| Formula | System | Theory | Remark | Result |
|---|---|---|---|---|
| organosilicate glass (SiCOH) with one methyl group to three Si (modelled as Si30C10O55H30) | reaction Si-CH3 + HF → Si-F + CH4 of one molecule with one Si-CH3 bond, at one 1.83 Å bond picked as typical, with the attacked Si bonded to 3 O and 1 C, and the leaving C to 3 H and 1 Si at angles of 110°, 110° and 112° to the bond | rev-vdW-DF2 on r²SCAN+rVV10 geometries | the same calculation in r2SCAN+rVV10 missed its lab check on reaction energies; the glass is a bond-switching model | energy of reaction (referenced to the free gas and pristine glass, with the byproduct desorbed to the gas phase, negative when favorable) -1.36 eV |
| the reaction cyclo[CCCH2CH2CH(O)CHCH2CH2]* + O* → cyclo[CCCH2CH2CCH(O)CH2CH2]* + OH* on Ir(211) | - | optB88-vdW//rev-vdW-DF2 | not checked against measurements | reaction energy E_rxn, non-interacting separate adsorbates 0.39 eV |
| elementary step CH2CH(CH2)O* + * → CH2CHCH2* + O* on Mo(321) | - | optB88-vdW//rev-vdW-DF2 | not checked against measurements | reaction energy E_rxn, non-interacting separate adsorbates -1.68 eV |
| decomposition of chemisorbed or physisorbed CHC to surface-bound C2 and H on Co/Si-terminated CoSi2(110) | - | optB88-vdW//rev-vdW-DF2 | not checked against measurements | reaction energy E_rxn, non-interacting separate adsorbates 0.41 eV |
| reaction between AlI3 and Co(tmeda)Cl2 giving AlClI3 and Co(tmeda)Cl on the Al/Co-terminated (110) facet of CoAl (all species adsorbed) | tmeda: tetramethylethylenediamine | optB88-vdW//rev-vdW-DF2 | this method puts whole depositions too far uphill; an adsorbate has partly split | reaction energy E_rxn, non-interacting separate adsorbates -0.02 eV |
| OH-terminated amorphous HfO2 (6.7 OH nm⁻²) | reaction O-H* + Hf(NMe2)4 → O-Hf(NMe2)3* + HNMe2 (Hf(NMe2)4 = tetrakis(dimethylamido)hafnium) at a full inhibitor layer of methoxytrimethylsilane (bound by SiMe3(OMe) + H* → SiC3H9* + CH4O; 2.5 per nm²), 1.19 nm² cell | r²SCAN+rVV10 | not checked against measurements; a surface atom is drawn up, over an unknown barrier; one patch of a glass that a learned potential made | final-state energy with products adsorbed, relative to reactants at infinite separation -0.47 eV; net reaction energy with reactants and products at infinite separation -0.03 eV |
| elementary step CH3CHCH2* + * → CH3CCH2* + H* on Co(0001) | - | optB88-vdW//rev-vdW-DF2 | not checked against measurements | reaction energy E_rxn, non-interacting separate adsorbates 0.15 eV |
| otherwise clean silicon(001)-2×1 with one carbon atom in the nearest like top site not bonded to the site | reaction H* + H* → H2(g) (recombinative desorption) at the two atoms of one dimer (Si-H and Si-H), 2.36 nm² cell | HSE06-D3(BJ)//r²SCAN+rVV10 | not checked against measurements | ΔE to the non-interacting products (reaction energy) 2.07 eV; reaction energy to the adsorbed products, before desorption 1.98 eV; desorption energy of the gaseous product 0.09 eV |